DFT results

SiC3O8 in C2, monoclinic by SevenNet-0 (machine-learned potential) -> bulk modulus B 81 GPa